Computed values

Within DFT (r2SCAN), Ti3Si2Ge4 (C2, monoclinic) is found to have a formation energy of -0.4 eV atom⁻¹.

Co2Au10In3Sn (Cm, monoclinic) was studied in DFT (PBEsol), where its formation energy equals 0.0 eV atom⁻¹.

Within hybrid DFT (HSE06), LiZrPtGa (F-43m, cubic) (remark: doubtful: it includes the strain energy of another functional's geometry) is found to have a formation energy of -1.0 eV atom⁻¹.

Within hybrid DFT (HSE06), ordered InSe0.5S0.5 (P2/m, monoclinic) (remark: doubtful: it includes the strain energy of another functional's geometry) is found to have a formation energy of -0.6 eV atom⁻¹.

V5Ir (Cmmm, orthorhombic) was studied in r2SCAN+rVV10, where its formation energy equals -0.4 eV atom⁻¹.

TiIr3 (P63/mmc) was studied in DFT (LDA) (remark: doubtful: it includes the strain energy of another functional's geometry), where its formation energy equals -0.7 eV atom⁻¹.

Cd4Hg3ZnS8 (Pm, monoclinic) was studied in PET-MAD-S 1.6+D3(BJ) (machine-learned potential), where its formation energy equals -0.7 eV atom⁻¹.

Within DFT (PBEsol), Co2NiCu (P3m1) is found to have a formation energy of 0.0 eV atom⁻¹.

Hg3Zn2SeTe4 (Imm2, orthorhombic) was studied in DFT (LDA) (remark: doubtful: it includes the strain energy of another functional's geometry), where its formation energy equals -0.3 eV atom⁻¹.

YScIn2N4 (P4mm) was studied in DFT (r2SCAN), where its formation energy equals -1.0 eV atom⁻¹.

Within hybrid DFT (HSE06), LaCuO3 (Pbcm) is found to have a formation energy of -2.0 eV atom⁻¹.

ordered Sn0.5Si1.5S3 (R3, rhombohedral) was studied in DFT (LDA), where its formation energy equals -0.6 eV atom⁻¹.